The reaction Mo(C6H6)2 → C12H11Mo* + H* (by C-H scission) at a full inhibitor layer of acetic acid (bound by AcOH → C2H3O2* + ½ H2; 7.4 per nm²), less one molecule per cell, on clean (110) facet of W (1.48 nm² cell) was studied in optB88-vdW//r2SCAN+rVV10 (remark: not checked against measurements; a product has no bond to the surface, and might desorb; a structure isn't fully relaxed), where its energy of the adsorbed products relative to the separated reactants equals 1.08 eV.

Within RPBE//rev-vdW-DF2, the reaction Ni(tmeda)Cl2* + SiI3* → Ni(tmeda)Cl* + SiClI3* on Ni/Si-terminated NiSi(111) (tmeda: tetramethylethylenediamine) (remark: this method puts whole depositions too far uphill) is found to have a reaction energy relative to isolated adsorbed species, without coadsorbate interactions of -0.35 eV.

Within r2SCAN+rVV10, the reaction [C4H10O3P]* + Ru(PhEt)(Et-chd) → [C4H10O3P]Ru(PhEt)* + Et-chd (Ru(PhEt)(Et-chd) = (1-ethyl-1,4-cyclohexadiene)(ethylbenzene)ruthenium) at a full inhibitor layer of butylphosphonic acid (bound by BuPO3H2 + OH* → PC4H10O3* + H2O; 0.7 per nm²) on amorphous SiO2 with a methylated surface, used as a model of SiOCH, having 2.8 Si-CH3 and 1.4 OH per square nanometer (1.45 nm² cell) (remark: not checked against measurements; one patch of a glass that a learned potential made; the slab may have a lower form) is found to have a net reaction energy with reactants and products at infinite separation of 2.64 eV.

Within HSE06-D3(BJ)//r2SCAN+rVV10, the etch step (*Cl)2(*OH)3InCl → the surface without it + InCl3(g) (InCl3 leaving; once the site has reacted with 3 HCl) on clean a-InGaZnO4 (1.16 nm² cell) (remark: not checked against measurements; one patch of a glass that a learned potential made) is found to have an E_rxn to the isolated products of 2.22 eV.

Within optB88-vdW//rev-vdW-DF2, the dissociation of adsorbed CHCOH into adsorbed CCOH and H on Ir(211) (remark: not checked against measurements) is found to have a reaction energy relative to isolated adsorbed species, without coadsorbate interactions of -0.13 eV.

the reaction ScCp2Cl* + H* → ScCpCl* + CpH* on Sc/Si-terminated ScSi(010) (axes c < a < b) was studied in rev-vdW-DF2 (remark: this method puts whole depositions too far uphill; the program warned about an electronic state), where its reaction energy relative to isolated adsorbed species, without coadsorbate interactions equals 0.96 eV.

The reaction Si-O + H2O → Si-OH + H-O of one molecule with one Si-O bond in amorphous HfSiO4 (at one 1.59 Å bond picked for a low transition state, with the attacked Si bonded to 4 O, and the leaving O to 1 Si and 1 Hf at an angle of 117° to the bond) was studied in rev-vdW-DF2 on r2SCAN+rVV10 geometries (remark: the same calculation in r2SCAN+rVV10 missed its lab check on reaction energies; a learned potential made the glass; other bonds change too; the search is unsure in glasses with a metal; the attacked bond doesn't fully break), where its reaction energy relative to the gas-phase molecule and the pristine glass (negative = exothermic) equals -0.25 eV.

The ligand transfer F* + Ga(CH3)3 → CH3* + GaF(CH3)2, which hands CH3 to a top Ga atom (originally bonded to 3 F and 2 O) on fluorinated β-Ga2O3(010) with 11.6 F/nm² (1.37 nm² cell) was studied in rev-vdW-DF2//r2SCAN+rVV10 (remark: not checked against measurements; the product has a lower form; the surface is metastable, as it has a lower form), where its reaction energy ΔE = E(separated products) − E(separated reactants) equals 0.15 eV and its E_des of the gaseous product equals 2.51 eV.

the reaction NbBr5* + Si* → NbBr4* + SiBr* on Si-terminated NbSi2(10-12) was studied in RPBE//rev-vdW-DF2 (remark: this method puts whole depositions too far uphill), where its reaction energy relative to isolated adsorbed species, without coadsorbate interactions equals -0.93 eV.

Within r2SCAN+rVV10, the reaction [C5H7O2]* + MoO2Cl2 → Cl* + [C5H7O2]MoO2Cl* at a full inhibitor layer of acetylacetone (enol) (bound by Hacac → C5H7O2* + ½ H2; 2.7 per nm²) on clean (0001) facet of Co (1.47 nm² cell) (remark: not checked against measurements) is found to have an energy of the adsorbed products relative to the separated reactants of -0.53 eV.

Within rev-vdW-DF2, the surface reaction CHCC_ads → CCC_ads + H_ads on CoAl(110), Al/Co termination (remark: not checked against measurements; the program warned about an electronic state) is found to have a reaction energy relative to isolated adsorbed species, without coadsorbate interactions of -0.13 eV.

SiHOH(ads) → SiOH(ads) + H(ads) on Si-terminated Mo3Si(110) was studied in optB88-vdW//rev-vdW-DF2 (remark: not checked against measurements), where its reaction energy relative to isolated adsorbed species, without coadsorbate interactions equals 0.33 eV.